Computed values

Compound & Symmetry & Functional & Result \\
\hline
intermetallic EuYbSn & P63/mmc & r2SCAN meta-GGA & ħω_p (intraband, unscreened) 1.46 eV; lowest principal unscreened plasma frequency 1.40 eV; position of the lowest plasmon resonance 10.99 eV; solar absorptance of an opaque sample 53 %; visible transmittance T_vis at a film thickness of 10 nm 26 %; width of the energy range where the principal components of Re ε differ in sign 0.00 eV \\
potassium platinum boride (KPt4B4) & I4/m & r2SCAN meta-GGA & volume-normalized absorption cross section of a small nanosphere in water (400–700 nm) 14 μm²/μm³; volume-normalized absorption cross section of a small nanosphere in water (700–1350 nm) 6.9 μm²/μm³ \\
iron titanium oxide (FeTiO4) & I-4m2 & r²SCAN+U & EFG V_zz (Fe) 1.79 ×10²¹ V/m²; asymmetry parameter of the electric field gradient at Fe 0.81; EFG V_zz (Ti) 1.01 ×10²¹ V/m²; asymmetry parameter of the electric field gradient at Ti 0.92; modulus of the titanium nuclear quadrupole coupling e²Qq/h 6.02 MHz; highest zero-field quadrupole resonance frequency of the Ti nuclei 1.17 MHz \\
C24H30Cl2N6Pd & P-1 & r²SCAN+rVV10 shifted to the HSE06 gap & E_onset (direct absorption, α = 1/μm) 4.87 eV; theoretical absorption onset energy minus bandgap 0.44 eV; E_onset (direct absorption, α = 10/μm) 5.23 eV; direct optical absorption coefficient α at λ = 589 nm 0.00 per μm; ideal PCE at 0.5 μm absorber thickness (direct transitions only) 0.0 % \\
intermetallic ZrTi2Al3 & Cmmm & r2SCAN meta-GGA & bulk modulus 112 GPa \\
BaScGa & P4/nmm & r2SCAN meta-GGA & C11 72.8 GPa; C12 8.7 GPa; C13 24.6 GPa; C33 54.3 GPa; C44 13.7 GPa; C66 31.3 GPa \\
intermetallic Ta4VRu3 & Pmmm & r2SCAN meta-GGA & real permittivity ε′ at 633 nm 5.3; imaginary part of the dielectric function at 633 nm 31 \\
intermetallic Ag2Zn4Al3 & C2/m & r2SCAN meta-GGA & DOS(E_F) 0.28 per eV per atom \\